Zn4Pd2Ta5Zr (I4/mmm); PBEsol; density of states within about 0.4 eV of the Fermi energy: 0.812 states/eV per atom; largest normal-mode wavenumber at the simulation cell's Brillouin-zone center: 221.4 1/cm
Au5AgZn (P4/mmm); PBEsol; cell volume per atom: 17.3 Å3/atom